amorphous InGaZnO4 generated with a cooling rate of 3 K/ps, O atom (of a hydroxyl; neighbours Ga at 1.96 Å (which has 5 O), In at 2.40 Å (6 O), In at 2.53 Å (4 O), In at 2.57 Å (6 O); H at 1.026 Å; 1.03 Å from the defect) at interstitial H (charge -1; as a hydroxyl; nearest metals In at 2.3 Å, Ga at 2.5 Å, In at 2.5 Å, Ga at 2.8 Å and Zn at 3.0 Å) by LAK on r²SCAN geometries (remark: such values missed their lab check; a learned potential made the glass; metals trap two of the electrons, and in HSE06 such forms are almost never as stable as charge +1) → ¹⁷O quadrupolar coupling constant C_Q -3.94 MHz, η (EFG) 0.47